DD-r2SCAN predicts that the H_i–C_O pair in c-In2O3 (spin state with total moment 1 μB for defect charge +2 and 0 μB for defect charge +1) (remark: it has rearranged away from the named sites; one charge is never the lowest (negative U); a lower electronic state was found; such values missed their lab check) has a vertical optical transition energy for electron ionization at q = +1 of 1.90 eV.
HSE06 predicts that the V_Ga–Ca_Ga pair in β-Ga2O3 (first Ga site 4-coordinate by O, mean 1.84 Å, second Ga site 6-coordinate by O, mean 2.00 Å, spin-only moments 1 μB (charge +1) and 2 μB (charge 0)) (remark: the same atoms are lower as another defect; the spin is unsure; may be a broken-symmetry spin state; the host also self-traps holes; such energies were too low in their lab check) has a vertical valence-band-to-defect transition energy, initial charge +1 of 2.37 eV.
r²SCAN predicts that the Si_Hf–Si_Hf pair in monoclinic HfO2 (spin state with total moment 1 μB for defect charge +1 and 0 μB for defect charge 0) (remark: the host also self-traps holes; such energies were too low in their lab check) has a vertical valence-band-to-defect transition energy, initial charge +1 of 1.76 eV.
r²SCAN gives N on O's site in HfZrO4 in Pc (on the O site with 2 Hf + 2 Zr neighbours at a mean 2.19 Å, net spin 1 μB at charge +6 and 0 μB at charge +5) (remark: it has rearranged away from the named sites; one charge is never the lowest (negative U); an unsure charge correction; one charge would lose its carrier to a band; a lower structure may be missing; the host also self-traps holes; such energies were too low in their lab check) a vertical valence-band-to-defect transition energy, initial charge +6 of 0.44 eV.
HSE06 gives Fe_Y in cubic Y2O3 in Ia-3 (at the Y site with 6 O neighbors (average distance 2.28 Å), spin moment 4 μB in the -1 charge state and 3 μB in the -2 charge state, with the -1 charge state in a metastable structure) (remark: such energies were too low in their lab check) a vertical optical transition energy for electron ionization at q = -2 of 1.81 eV.
HSE06 predicts that Tc_Ti in rutile (TiO2) (spin state with total moment 3 μB for defect charge 0 and 2 μB for defect charge -1) (remark: depends on the cell's size; such energies were too low in their lab check) has a vertical optical transition energy for electron ionization at q = -1 of 1.38 eV.
r²SCAN predicts that Ge on Al's site in alpha-Al2O3 in R-3c (net spin 0 μB at charge +1 and 1 μB at charge 0) (remark: one charge is never the lowest (negative U); such energies were too low in their lab check) has a vertical optical transition energy for electron ionization at q = 0 of 4.05 eV and a photon energy of vertical emission on hole capture at charge 0, if radiative of 3.10 eV.
HSE06 gives F on O's site in hexagonal La2O3 in P-3m1 (on the O site with 6 La neighbours at a mean 2.73 Å, net spin 1 μB at charge 0 and 0 μB at charge -1, in a metastable form at charge -1) (remark: such energies were too low in their lab check) a vertical optical transition energy for electron ionization at q = -1 of 0.92 eV.
HISS gives the H_i–P_Si pair in α-quartz SiO2 (spin state with total moment 0 μB for defect charge 0 and 1 μB for defect charge -1) (remark: one charge is never the lowest (negative U); such values missed their lab check) a vertical optical transition energy for electron ionization at q = -1 of 3.24 eV and a photon energy of vertical emission on hole capture at charge -1, if radiative of 5.73 eV.
r²SCAN predicts that Se_O in m-ZrO2 (O site in a shell of 3 Zr, mean radius 2.09 Å, charge states 0 and -1 with net moments of 0 μB and 1 μB respectively) (remark: one charge would lose its carrier to a band; such energies were too low in their lab check) has a vertical optical transition energy for electron ionization at q = -1 of 0.53 eV.
HISS gives N_O in rutile SnO2 in P42/mnm (spin magnetic moments of 1 and 2 μB in charge states +4 and +3, respectively, metastable in charge state +3) (remark: it has rearranged away from the named sites; the same atoms are lower as another defect; one charge is never the lowest (negative U); such values missed their lab check) a vertical optical transition energy for electron ionization at q = +3 of 2.18 eV and a photon energy of vertical emission on hole capture at charge +3, if radiative of 1.87 eV.